compound; symmetry; functional; result
tetragonal Ti₄RuCu; P4/mmm; r2SCAN; "mean Bader charge (Ti) 0.71 e; mean Bader charge (Ru) -1.68 e; mean Bader charge (Cu) -1.17 e"
trigonal LaSb₂O₆; P3̄1m; r2SCAN; "mean Bader charge (La) 2.28 e; mean Bader charge (Sb) 2.76 e; mean Bader charge (O) -1.30 e"
La3AgGa3; C2/m; r2SCAN; "mean Bader charge (La) 1.33 e; mean Bader charge (Ag) -0.85 e; mean Bader charge (Ga) -1.05 e"
tetragonal KBiSnBr₆; P4₂nm; r²SCAN+rVV10; "mean Bader charge (K) 0.84 e; mean Bader charge (Bi) 1.54 e; mean Bader charge (Sn) 1.24 e; mean Bader charge (Br) -0.60 e"